{"compound": "CdGa₄Sb₄Se", "space_group": "No. 44", "method": "r2SCAN+rVV10", "density ρ [g/cm3]": 5.60, "E_hull (compound itself excluded from the hull) [meV per atom]": 27, "atomisation energy per atom [eV per atom]": 3.02}
{"compound": "Heusler Ni₂MnSn", "method": "r2SCAN meta-GGA", "density ρ [g/cm3]": 8.85, "E_hull (compound itself excluded from the hull) [meV per atom]": 14, "atomisation energy per atom [eV per atom]": 4.16, "N(EF) [per eV per atom]": 0.50}
{"compound": "AgAlTeS", "space_group": "Cc", "method": "r2SCAN+rVV10", "density ρ [g/cm3]": 4.85, "E_hull (compound itself excluded from the hull) [meV per atom]": 61, "atomisation energy per atom [eV per atom]": 3.74}
{"compound": "lanthanum zinc arsenide LaZn₃As₃", "space_group": "No. 62", "method": "r2SCAN meta-GGA", "density ρ [g/cm3]": 6.22, "E_hull (compound itself excluded from the hull) [meV per atom]": -37, "atomisation energy per atom [eV per atom]": 3.14}